DFT results

tetragonal Ge9Pb in I-4m2, tetragonal; LDA; mean density of states in a window of roughly ±0.2 eV centred on EF 0.082 states/eV per atom